DFT-LDA predicts that the NbOI2-type HfOBr2 monolayer (paraelectric reference structure, own optimized lattice constants) (remark: not checked against measurements; it has no polar well) has an energy relative to the polar form of 0.0 meV per 8-atom cell. DFT (r2SCAN) predicts that Janus monolayer NbOClBr of NbOI2 type with Cl on top and Br on the bottom (in a form with the cell's two metals shifted opposite ways, on its own relaxed lattice) (remark: not checked against measurements) has an energy relative to the polar form of 4.52 meV per 8-atom cell.